Q: What does PBEsol give for Pd4As (P-421c) (remark: without LO-TO splitting)?
A: The highest phonon wavenumber at q = 0 (without LO–TO splitting) is 248 1/cm.

Task: estimate the MACE-MPA-0 (machine-learned potential) result for Ba2CdSb2 (Cmc21) (remark: without LO-TO splitting).
Answer: highest phonon wavenumber at q = 0 (without LO–TO splitting) 121 1/cm

Q: What does PET-OMat-S (machine-learned potential) give for Al3Ru5Ti2 (P2/m) (remark: without LO-TO splitting)?
A: The highest phonon wavenumber at q = 0 (without LO–TO splitting) is 338 1/cm.

Q: What does PBEsol give for TaCrAlC (P-6m2) (remark: without LO-TO splitting)?
A: The highest phonon wavenumber at q = 0 (without LO–TO splitting) is 695 1/cm.

Task: estimate the PBEsol result for Rh2Ni3 (Immm) (remark: without LO-TO splitting).
Answer: highest phonon wavenumber at q = 0 (without LO–TO splitting) 261 1/cm

Q: What does PBEsol give for CaCo2Si2N (I4/mmm) (remark: without LO-TO splitting)?
A: The highest phonon wavenumber at q = 0 (without LO–TO splitting) is 963 1/cm.

Q: What does LDA give for InAlSe3 (R3m) (remark: without LO-TO splitting)?
A: The highest phonon wavenumber at q = 0 (without LO–TO splitting) is 422 1/cm.

Q: What does MACE-MPA-0 (machine-learned potential) give for TaCo5Al4 (P4/mmm) (remark: without LO-TO splitting)?
A: The highest phonon wavenumber at q = 0 (without LO–TO splitting) is 373 1/cm.

Q: What does SevenNet-0 (machine-learned potential) give for ZnPt2Fe (P4/mmm) (remark: without LO-TO splitting)?
A: The highest phonon wavenumber at q = 0 (without LO–TO splitting) is 220 1/cm.

Task: estimate the PET-OMAD-S (machine-learned potential) result for InZnLaCa (F-43m) (remark: without LO-TO splitting).
Answer: highest phonon wavenumber at q = 0 (without LO–TO splitting) 164 1/cm

Q: What does r2SCAN give for Ga5Co4Rh (P4/mmm) (remark: doubtful; without LO-TO splitting)?
A: The highest phonon wavenumber at q = 0 (without LO–TO splitting) is 260 1/cm.

Q: What does SevenNet-l3i5 (machine-learned potential) give for Ga2Si2O7 (P21/c) (remark: without LO-TO splitting)?
A: The highest phonon wavenumber at q = 0 (without LO–TO splitting) is 1150 1/cm.

Q: What does EAM (force field) give for Cu2NiTi (P4/nmm) (remark: doubtful: it relaxed to a cell whose proportions differ from the given one's by over 8%; without LO-TO splitting)?
A: The highest phonon wavenumber at q = 0 (without LO–TO splitting) is 262 1/cm.

Q: What does SevenNet-l3i5 (machine-learned potential) give for Ir2CoGe4 (C2/m) (remark: without LO-TO splitting)?
A: The highest phonon wavenumber at q = 0 (without LO–TO splitting) is 286 1/cm.

Task: estimate the PET-OMat-S (machine-learned potential) result for Fe4Co3Pd (I4/mmm) (remark: without LO-TO splitting).
Answer: highest phonon wavenumber at q = 0 (without LO–TO splitting) 271 1/cm

Task: estimate the PET-MAD-S 1.6+D3(BJ) (machine-learned potential) result for Ga3InBP5 (R3m) (remark: without LO-TO splitting).
Answer: highest phonon wavenumber at q = 0 (without LO–TO splitting) 723 1/cm

Task: estimate the EAM (force field) result for Mo4W3 (C2/m) (remark: without LO-TO splitting).
Answer: highest phonon wavenumber at q = 0 (without LO–TO splitting) 268 1/cm

Q: What does PBEsol give for Pt2MnZr (I-4m2) (remark: without LO-TO splitting)?
A: The highest phonon wavenumber at q = 0 (without LO–TO splitting) is 235 1/cm.

Q: What does PBEsol give for TaZrSi (I4/mmm) (remark: without LO-TO splitting)?
A: The highest phonon wavenumber at q = 0 (without LO–TO splitting) is 355 1/cm.

Task: estimate the PBEsol result for MoNb2HfC4 (C2/m) (remark: without LO-TO splitting).
Answer: highest phonon wavenumber at q = 0 (without LO–TO splitting) 677 1/cm

Q: What does MACE-MPA-0 (machine-learned potential) give for TiNb2B2 (P4/mbm) (remark: without LO-TO splitting)?
A: The highest phonon wavenumber at q = 0 (without LO–TO splitting) is 676 1/cm.

Q: What does PBEsol give for SrIrCoO6 (P312) (remark: without LO-TO splitting)?
A: The highest phonon wavenumber at q = 0 (without LO–TO splitting) is 712 1/cm.

Q: What does PBEsol give for Pd3W (Pmmn) (remark: without LO-TO splitting)?
A: The highest phonon wavenumber at q = 0 (without LO–TO splitting) is 240 1/cm.

Q: What does MACE-MPA-0 (machine-learned potential) give for GaV3C (Cmcm) (remark: without LO-TO splitting)?
A: The highest phonon wavenumber at q = 0 (without LO–TO splitting) is 528 1/cm.